Simulation summary

1. Eu2Co3Ge5 (#72): PBE+U maximum site-projected spin moment 6.670 μ_B
2. OsTlBr6 (R-3m), -1.5% uniaxial strain along [11-20]: PBEsol maximum site-projected spin moment 1.601 μ_B, ΔE vs. the undeformed cell 0.065 meV per atom, tension-positive uniaxial stress -0.047 GPa
3. molybdenum tetrabromide (#12), -0.8% uniaxial strain parallel to [001]: optPBE-vdW maximum site-projected spin moment 0.753 μ_B
4. Cs2MnCl5Br (I4mm), spins parallel: HSE06 maximum site-projected spin moment 3.289 μ_B
5. AmCl2 (#14): PBEsol+U+SOC maximum site-projected spin moment 6.822 μ_B, maximum on-site orbital magnetic moment (absolute value) 0.156 μ_B
6. FeNiHf2O6 (#146): PBEsol maximum site-projected spin moment 3.662 μ_B
7. CrCo2PdN (#123): M06-SX maximum site-projected spin moment 3.014 μ_B
8. Ca2Ru3O8 (#12): HSE06 (remark: doubtful: the cell isn't fully relaxed) maximum site-projected spin moment 1.328 μ_B
9. Fe7Sn7F34 (C2/m), on the lattice of Fe7Pb7F34: PBEsol0 (remark: doubtful: the cell isn't fully relaxed) maximum site-projected spin moment 4.202 μ_B
10. TlNiGaF6 (#149): DD-RSH-CAM maximum site-projected spin moment 1.870 μ_B
11. K2MnCl4Br2 (#139), +2.4% uniaxial strain parallel to [001]: WC maximum site-projected spin moment 2.936 μ_B
12. C14H20CuF12N2O2 (P2/c): HSE06+D3 maximum site-projected spin moment 0.672 μ_B
13. Ca2OsBiO6 (#148), -2% (0001) biaxial strain: optB88-vdW maximum site-projected spin moment 1.795 μ_B
14. TaV2MoO6 (#146), +0.8% (0001) biaxial strain: r2SCAN maximum site-projected spin moment 1.847 μ_B, mean in-plane stress (negative in compression) 1.358 GPa
15. yttrium orthoferrite (#167): HSE06 maximum site-projected spin moment 4.250 μ_B
16. SrMn2F6 (P-31m): HSE06 maximum site-projected spin moment 4.642 μ_B